Computed values

According to r2SCAN, the complex formed by a substitutional B impurity at the Ga site and a substitutional Mn impurity at the Ga site in wurtzite GaN [P6₃mc] (charge 0, C1 symmetry, local vibrational mode: the 3rd highest of 9) (remark: may lie within the host's longitudinal optical band) has a kinetic energy distribution (KED) fraction for the B atom in the defect of 0.33, a fraction of the mode's kinetic energy on one N atom 1.67 Å from the defect B atom of 0.14, a fraction of the mode's kinetic energy on one N atom 1.66 Å from the defect B atom of 0.09, a fraction of the mode's kinetic energy on one N atom 1.62 Å from the defect B atom of 0.09, a modal KE fraction (nearby N, higher value of 2) of 0.08 and a mode kinetic energy fraction on the smaller contributor of 2 nearby N atoms of 0.02. At the RPBE on rescaled r2SCAN geometries level, a self-supporting film (orientation (101), thickness 1.88 nm) of Al₃Hf [I4/mmm] (D0_22, 21-layer slab, both surfaces Al-terminated, cleavage plane 0.90 Å above the next Al plane) (remark: not checked against measurements; partly reconstructed from the ideal cut) shows an energy ΔE above the bulk crystal at T = 0 K with Al metal as the reservoir for atoms in excess of stoichiometry of 0.151 eV per atom and an E_excess/A_nominal at 0 K (surplus atoms vs. metallic Al) of 1.31 J/m². At the r2SCAN+rVV10 level, the band of the rock of CH3 bonded to Al (the higher in wavenumber of 2 such; one mode per cell) at the reacting site after the step AlMe2* → AlMe* + Me* (earlier: AlMe3 monomer dissociates at its bond to Me) on bare amorphous InGaZnO4 (1.2 nm² cell) (remark: one small patch, and a learned potential made the glass; the product may have lower forms) shows a band composition (share of the assigned motion) of 65 %. According to r2SCAN+rVV10, an O dangling bond (backed by two Hf) with Cl in place of the O near the interface of amorphous HfO2 on monolayer MoS2 (1.4 Å into the amorphous HfO2 from interface 2) (remark: one site in one model; not checked against measurements) has a passivation reaction energy (negative if exothermic) exchanging atoms with Cl2 molecules and O2 molecules (Fermi level at mid-gap of monolayer MoS2) of -0.30 eV. According to ωB97M-V//ωB97X-D3(BJ), the protonolysis reaction SiH(CH₃)₃(g) + HBr(g) → SiHBr(CH₃)₂(g) + CH₄(g) has an Eckart transmission coefficient for the highest-energy transition state at 100 °C of 1.1, an Eckart transmission coefficient for the highest-energy transition state at 200 °C of 1, an Eckart transmission coefficient for the highest-energy transition state at 300 °C of 1 and an Eckart transmission coefficient for the highest-energy transition state at 400 °C of 1. At the r2SCAN level, an O vacancy with added S near the interface of nitrided SiO2 on the polar faces of 4H-SiC (0.9 Å into nitrided a-SiO₂ from interface 1 (Si-face 4H-SiC(0001)/SiO₂)) (remark: one site in one model; not checked against measurements) shows a sulfur binding energy (positive when bound, relative to the free atom) for a charge-conserving reaction at q = 0 of 4.95 eV, an energy required to remove the bound S as a free atom when the Fermi level lies at the 4H-SiC valence band maximum (VBM) of 4.95 eV, an energy released on binding a free S atom with the Fermi level in the middle of the 4H-SiC band gap of 4.95 eV and a sulfur binding energy referenced to the isolated atom in the n-type limit (Fermi energy at the CBM of 4H-SiC, positive if favorable) of 4.95 eV. At the HSE06 level, a substitutional Pd impurity at the Zr site in monoclinic ZrO₂ [P2₁/c] (total spin moment of 0 μB in the -2 charge state and 1 μB in the -3 charge state) (remark: such values missed their lab check) shows a ΔE_rel at q = -2, initial geometry q = -3 of 1.32 eV, a Huang–Rhys factor for lattice relaxation after the charge-state change -3 → -2, evaluated in charge state -2 of 24, an accepting-mode phonon energy ħΩ for charge state -2, along the -2/-3 configuration coordinate of 51 meV, a ΔE_rel at q = -3, initial geometry q = -2 of 1.25 eV, a Huang–Rhys factor for lattice relaxation after the charge-state change -2 → -3, evaluated in charge state -3 of 25 and an accepting-mode phonon energy ħΩ for charge state -3, along the -2/-3 configuration coordinate of 45 meV. According to r2SCAN+rVV10, the band of the skeletal bend at N bonded to two C, Ir and Ti (mixed with the symmetric Ti-N stretch of N bonded to two C, Ir and Ti; rock of CH3 bonded to N; the higher in wavenumber of 2 such; one mode per cell) at the reacting site after the step Ti(NMe2)4 → Ti(NMe2)3* + NMe2* on adsorbate-free Ir(111) (1.0 nm² supercell) (remark: the product may have lower forms) has a band composition (share of the assigned motion) of 27 %. According to harmonic transition-state theory on rev-vdW-DF2, the reaction SiH₃CH₃* → SiH₂CH₃* + H* on Si-terminated CoSi₂(111) precovered with 0.7 iPr-dad per nm² (1.49 nm² cell, iPr-dad: 1,4-diisopropyl-1,4-diazabutadiene) (remark: this method missed its lab check on clean surfaces' barriers; any barrier to entering the layer is left out; DFT didn't follow the whole path; an earlier saddle may be higher) has a log10 of the unblocked reaction probability per gas-surface encounter at 300 °C (no blocking by the layer) of -0.7. At the transition-state theory with Eckart tunneling on ωB97M-V//ωB97X-D3(BJ) level, the gas-phase abstraction Cu(P(CH3)3)(acac) + Cl → Cu(P(CH2)(CH3)2)(acac) + HCl (acac: acetylacetonate) (remark: not checked against measurements; overstated, as the saddle lies below the reactants; the pair may be trapped as a complex) shows a log₁₀ of the second-order rate constant (cm³ molecule⁻¹ s⁻¹) in the infinite-pressure limit at 100 °C of -9.7, a log₁₀ of the second-order rate constant (cm³ molecule⁻¹ s⁻¹) in the infinite-pressure limit at 200 °C of -10.1, a log₁₀ of the second-order rate constant (cm³ molecule⁻¹ s⁻¹) in the infinite-pressure limit at 300 °C of -10.5 and a log₁₀ of the second-order rate constant (cm³ molecule⁻¹ s⁻¹) in the infinite-pressure limit at 400 °C of -10.7. At the HSE06 on r2SCAN geometries level, a Ga atom (bonded to 4 O; 3.00 Å from the defect) at an O vacancy holding one H (charge -1; as H on metal; the missing O was bonded to 3 Ga; nearest metals Ga at 1.7 Å, Ga at 1.9 Å, Ga at 2.1 Å, Ga at 3.1 Å and Ga at 3.3 Å) in amorphous-phase Ga₂O₃ (remark: such values missed their lab check; a learned potential made the glass; metals trap two of the electrons; includes a lasting rearrangement of the glass) shows a ⁷¹Ga C_Q of 21.3 MHz. According to r2SCAN ΔSCF, an O atom (neighbours Zn at 1.88 Å (which has 3 O), Zn at 1.88 Å (3 O), Zn at 1.99 Å (3 O), In at 2.28 Å (5 O); 2.93 Å from the defect) at an O vacancy holding one H (charge +1; as H on metal; the missing O was bonded to 1 Ga and 2 Zn; nearest metals Ga at 1.9 Å, Zn at 1.9 Å, Zn at 2.5 Å, Ga at 3.3 Å and Zn at 3.4 Å) in amorphous In-Ga-Zn oxide (In:Ga:Zn = 1:1:2) (remark: not checked against measurements; a learned potential made the glass; without the cell's charged background, about 0.2 eV higher per unit of positive charge) has an O 1s binding energy relative to the average for oxygen in the defect-free film of 0.74 eV. At the binary-encounter-Bethe (BEB) theory on G0W0 levels//ωB97X-D3(BJ) level, gaseous pyrazole (remark: not checked against measurements) shows a total electron-impact ionization cross section Q_ion(10 eV) of 0.0912 Å², a total electron-impact ionization cross section Q_ion(12 eV) of 0.704 Å², a total electron-impact ionization cross section Q_ion(15 eV) of 1.72 Å², a total electron-impact ionization cross section Q_ion(20 eV) of 3.88 Å², a total electron-impact ionization cross section Q_ion(30 eV) of 7.26 Å² and a total electron-impact ionization cross section Q_ion(50 eV) of 10.2 Å². At the HSE06-D3(BJ)//r2SCAN+rVV10 level, the etch step ClF3(g) → ClF2 (on 1 In and 1 O) + F (on 2 In) (ClF3 breaking its Cl-F bond) on clean bixbyite-type In₂O₃(111) (1.78 nm² supercell) (remark: not checked against measurements; a lower path may exist) shows an energy barrier for the reverse reaction of 2.49 eV. At the harmonic transition-state theory on r2SCAN+rVV10//rev-vdW-DF2 level, the reaction Si(CH3)(N(C(CH3)(NCH3))(CH3))* → Me-amd* + SiCH3* on Co(0001) (Me-amd: N,N'-dimethylacetamidinate) (remark: the same calculation in rev-vdW-DF2 missed its lab check on barriers) shows a log10 k_fwd (s⁻¹) at 200 °C of 10.2, a log10 k_fwd (s⁻¹) at 300 °C of 10.7, a log10 k_fwd (s⁻¹) at 400 °C of 11.0 and a log10 of the reverse reaction rate per site in s⁻¹ at unit coverages and 300 °C of 8.7. According to HSE06, a substitutional Fe impurity at the Hf site in zircon-type HfSiO₄ (μ_tot(q = +1) = 7 μB, μ_tot(q = 0) = 6 μB, q = 0 in a metastable atomic configuration) has a donor level (0/+1) above E_v of 0.47 eV and a donor level (0/+1) below E_c of 6.77 eV.